Calculated properties

According to r2SCAN, the (201̄) surface of Gd₂CoGe₂ [C2/m, #12] (Gd termination above GdGe) has a moment within spheres of topmost atoms (Gd) of 7.09 μB and a moment within spheres of topmost atoms (Co) of 1.42 μB. According to r²SCAN+U, the (110) surface of Mg₂VO₄ [I4₁/amd, #141] (a half-occupied layer of Mg₂O₄ termination above V) has a moment within spheres of topmost atoms (V) of 0.01 μB.